Computed values

hybrid DFT (HSE06) predicts that orthorhombic MgMnSnO4 [Imma] has a calculated least direct gap of 2.88 eV and a calculated band gap with spin-orbit coupling of 2.88 eV.
hybrid DFT (HSE06) gives tetragonal BaCdAsF [P4/nmm] a calculated least direct gap of 1.65 eV and a calculated band gap with spin-orbit coupling of 1.56 eV.
r2SCAN+rVV10 gives monoclinic Rb2CdP2Se6 [P21/c] a calculated least direct gap of 2.34 eV. Experimentally, Rb2CdP2Se6 (P21/c) has an optical gap of 2.66 eV (monoclinic, single crystal, single-crystal transmission).
hybrid DFT (HSE06) gives orthorhombic RbGe2SiP3 [Pmc21] a calculated least direct gap of 1.94 eV and a calculated band gap with spin-orbit coupling of 1.53 eV.
hybrid DFT (HSE06) gives orthorhombic Ca2MnN3 [Cmce] a calculated least direct gap of 1.78 eV.
r2SCAN+rVV10 predicts that GdAg3Te3 [R-3] has a calculated least direct gap of 1.35 eV and a calculated band gap with spin-orbit coupling of 0.94 eV.
hybrid DFT (HSE06) gives monoclinic C14H14CoO7 [C2/c] a calculated least direct gap of 3.76 eV.
r2SCAN+rVV10 gives rhombohedral NaTlPb2I6 [R3] a calculated least direct gap of 2.48 eV and a calculated band gap with spin-orbit coupling of 1.43 eV.
hybrid DFT (HSE06) predicts that triclinic C34H38N4O2 [P-1] has a calculated least direct gap of 1.78 eV and a calculated band gap with spin-orbit coupling of 1.74 eV.
hybrid DFT (HSE06) gives monoclinic NaBa3MoO6 [C2/c] a calculated least direct gap of 1.53 eV.
hybrid DFT (HSE06) predicts that monoclinic Na3Nd(BO3)2 [P21/c] (remark: 4f levels left out) has a calculated least direct gap of 5.64 eV.
hybrid DFT (HSE06) predicts that tetragonal Ni2O(SO4) [I41/amd] has a calculated least direct gap of 4.34 eV.
hybrid DFT (HSE06) gives tetragonal CrHfVO6 [P42nm] a calculated least direct gap of 2.10 eV and a calculated band gap with spin-orbit coupling of 2.01 eV.
hybrid DFT (HSE06) predicts that MgMn6(PO4)6 [P1] has a calculated least direct gap of 1.91 eV.
DFT (r2SCAN) gives Mg(BH4)2 [F222] a calculated least direct gap of 7.37 eV.
r2SCAN+rVV10 predicts that monoclinic SbAsF8 [P21/m] has a calculated least direct gap of 4.68 eV and a calculated band gap with spin-orbit coupling of 4.49 eV.
hybrid DFT (HSE06) predicts that tetragonal Cs2ThBrCl5 [I4mm] has a calculated least direct gap of 5.89 eV, a calculated band gap with spin-orbit coupling of 5.70 eV and a calculated least direct gap with spin-orbit coupling of 5.70 eV.
hybrid DFT (HSE06) predicts that tetragonal BaPr2Sc2O7 [P42/mnm] (remark: 4f levels left out) has a calculated least direct gap of 5.27 eV.
r2SCAN+rVV10 gives CsTlGeSe2S [P-1] a calculated least direct gap of 2.18 eV and a calculated band gap with spin-orbit coupling of 1.90 eV.
hybrid DFT (HSE06) gives orthorhombic Sr2InAlSe5 [Cmc21] a calculated least direct gap of 2.18 eV and a calculated band gap with spin-orbit coupling of 2.08 eV.
hybrid DFT (HSE06) gives hexagonal Pr3WO6(BO3) [P63] (remark: 4f levels left out) a calculated least direct gap of 4.91 eV, a calculated band gap with spin-orbit coupling of 4.82 eV and a calculated least direct gap with spin-orbit coupling of 4.84 eV.
hybrid DFT (HSE06) gives monoclinic C7H2Br2FN [P21/c] a calculated least direct gap of 4.16 eV and a calculated band gap with spin-orbit coupling of 4.14 eV.
hybrid DFT (HSE06) gives monoclinic SnGe2Se3 [P21/m] a calculated least direct gap of 1.11 eV, a calculated band gap with spin-orbit coupling of 0.78 eV and a calculated least direct gap with spin-orbit coupling of 1.08 eV.
hybrid DFT (HSE06) gives cubic Ra3AsBr3 [Pm-3m] a calculated least direct gap of 1.59 eV, a calculated band gap with spin-orbit coupling of 1.59 eV and a calculated least direct gap with spin-orbit coupling of 1.59 eV.